{"formula": "β-Si3N4(0001) with 6.0 Si-H and 6.0 NH per nm²", "case": "etch step (*N)2(*NH)SiH + HF(g) + H2O(g) → (*N)(*NH)SiHF + *NH + H2O(g) (HF breaking the Si-N back bond (to *N), with H2O as the proton's relay), 1.50 nm² cell", "xc": "HSE06-D3(BJ)//r2SCAN+rVV10 with a ωB97M-V cluster correction", "remark": "not checked against measurements; a better way to the gas may need less", "desorption energy of the gaseous product [eV]": 0.31}
{"formula": "decomposition of Al(CH3)F2* to AlF2* + CH3* on D0₂₃-structured (I4/mmm) ZrAl3(110) with Al termination", "xc": "RPBE//rev-vdW-DF2", "remark": "this method puts whole depositions too far uphill", "reaction energy (each species adsorbed separately) [eV]": 0.41}